EAM (force field) gives Pt3Co5Pd2 intermetallic (P3m1) a volume per atom of 13.0 Å^3/atom.

GGA-PBEsol gives Mg2Hg4SSe5 (P3m1) ((0001) in-plane biaxial strain of -1%) a volume per atom of 27.1 Å^3/atom.

r²SCAN gives Sn2Re2Se5Te3 (P3m1) (at 4 GPa) (remark: doubtful: the average over energy may be far from the value at the Fermi level itself, and can even change the other way) a density of states N(E) averaged over approximately EF ± 0.4 eV of 0.534 states/eV per atom.

DFT-LDA gives SrPdCoAl5 intermetallic (Imm2) (remark: doubtful: it includes the strain energy of another functional's geometry) a ΔHf of -0.54 eV/atom.

ωB97X predicts that BaTa2Sb2O11 (Cm) has a calculated direct gap Eg,dir of 9.364 eV.

GGA-PBEsol gives CoPt2Ni3Si6 (P4mm) (-1% uniaxial strain along [110]) a reflectivity R(λ = 589 nm) of 50.57 %, an index of refraction n for 589 nm light of 3.518, an extinction coefficient k at 589 nm of 2.838, an index of refraction n for 193 nm light of 1.885 and an extinction coefficient k at 193 nm of 2.529.

HSE predicts that Ca2CdPSb (Cmc2_1) (uniaxially strained by +0.5% along [100]) has a calculated direct gap Eg,dir of 1.415 eV.

BEEF-vdW predicts that Ca3Cd2AsP3 (Cm) has a volume per atom of 23.6 Å^3/atom.

GGA-PBEsol gives Ca2Sn3O8 (C2/m) a Debye temperature from elastic constants of 422.4 K.

GGA-PBEsol gives SnWO5 (C2) (+2% uniaxial strain along [010]) an electron effective mass m* of 1.25 m_e.

MACE-MPA-0+D3(BJ) (machine-learned potential) predicts that Rb4IrO4 (C2/m) has a bulk modulus of 32 GPa.

r²SCAN gives Hf2TiPd2Ni2Bi4 (Pm) (at 8 GPa) a volume per atom of 19.3 Å^3/atom.